compound & case & functional & remark & characteristic distance from Al to its nearest Al neighbour [Å] & typical nearest-neighbour distance from Al to Ni [Å] & characteristic distance from Ni to its nearest Ni neighbour [Å] \\
\hline
a-Ni$_3$Al & melt-quenched, ferromagnetic initial moments & DFT-PBEsol & a learned potential made the glass & 2.78 & 2.35 & 2.34 \\